Sc-Zr-Ti-Ag compound Sc2ZrTiAg8 in #139
functional: PET-OMat-S (machine-learned potential)
formation enthalpy: -0.16 eV/atom

lead tungsten oxide (PbWO4) in #63
functional: HSE
remark: doubtful: it includes the strain energy of another functional's geometry
formation enthalpy: -1.80 eV/atom
experiment: PbWO4 (tetragonal, I41/a): formation enthalpy -1121 kJ/mol

InAl3P3Bi in P3m1
functional: LAK
formation enthalpy: -0.35 eV/atom

SnGe2SeTe2 in P3m1
functional: SCAN+rVV10
formation enthalpy: -0.15 eV/atom